Calculated properties

- amorphous oxide with a metal composition of In:Ga:Zn = 1:3:2, Zn atom (bonded to 5 O; to 4 O without the defect; 3.98 Å from the defect) at an O vacancy (charge +2; the missing O was bonded to 2 In and 1 Zn; nearest metals In at 2.2 Å, In at 2.5 Å, Zn at 2.7 Å, Ga at 3.4 Å and Ga at 3.5 Å): LAK on r²SCAN geometries (remark: such values missed their lab check; a learned potential made the glass; includes a lasting rearrangement of the glass) ⁶⁷Zn C_Q -19.3 MHz